Simulation summary

At the GGA-PBE level, Tl2ClI in P4/mmm shows a frequency of the lowest Γ-point optical mode (negative values denote imaginary frequencies) of -33.63 cm⁻¹.

At the PBEsol+D3 level, ordered CdS0.5Se0.5 in P4/mmm, tetragonal (-1.6% [001] uniaxial strain) shows a frequency of the lowest Γ-point optical mode (negative values denote imaginary frequencies) of 34.12 cm⁻¹.